Q: What does r2SCAN+rVV10 give for the Sb2Se3 (010) surface (P2_1/c, No. 14) (terminated by Se over Se and 2 Sb)?
A: The γ_surf is 0.20 J/m^2.

Task: estimate the r²SCAN result for the (001) surface of Cu4Mo5O17 (P-1) (ending in Cu over O, half a plane of O and O).
Answer: γ_surf 0.40 J/m^2

Task: estimate the r²SCAN result for the HfTaN (101) surface (P4/nmm, No. 129) (terminated by Hf over Ta).
Answer: γ_surf 2.75 J/m^2

Q: What does r2SCAN+rVV10 give for the GdTe2 (111) surface (P4/nmm, No. 129) (terminated by Gd over Te)?
A: The γ_surf is 0.53 J/m^2.

Q: What does r²SCAN give for the La5Sn3 (0001) surface (P6_3/mcm, No. 193) (terminated by half a layer of La over La3Sn3)?
A: The γ_surf is 0.76 J/m^2.

Q: What does r²SCAN give for a (010) slab of Ca5Si2O8(CO3) (P2_1/c, No. 14) (terminated by half a layer of Ca4O2 over CaO2, CaO4, O2C, SiO, Ca2Si2O2, SiO, O2C, CaO4, CaO2, Ca4O2 and CaO2)?
A: The γ_surf is 0.81 J/m^2.

Task: estimate the r²SCAN result for a (1-10) slab of BaFe2IrO6(O2) (P-1, No. 2) (terminated by O over O).
Answer: γ_surf 0.60 J/m^2

Q: What does r²SCAN give for the AuV2S4 (010) surface (Imm2, No. 44) (terminated by half a layer of Au over 2 S)?
A: The γ_surf is 0.80 J/m^2.

Task: estimate the r²SCAN result for the URh2Ge2 (103) surface (I4/mmm, No. 139) (terminated by Rh over Ge).
Answer: γ_surf 1.13 J/m^2

Q: What does r2SCAN+rVV10 give for the (101) surface of Cs3SmP2S8 (P21/c) (ending in Cs (out of CsS) over half a plane of S, S, S (out of CsS), S (out of CsS), 2 P (out of CsP2S), CsS (out of CsP2S), Cs (out of CsS), Sm, 2 S, Cs (out of CsS), 2 S, half a plane of S, S, S (out of CsS) and 2 S)?
A: The γ_surf is 0.31 J/m^2.

Task: estimate the r²SCAN result for the La5Bi2O12 (001) surface (C2/m, No. 12) (terminated by half a layer of Bi over 2 O).
Answer: γ_surf 0.48 J/m^2

Q: What does r²SCAN give for the hexagonal RhB (0001) surface (terminated by half a layer of B over Rh)?
A: The γ_surf is 2.34 J/m^2.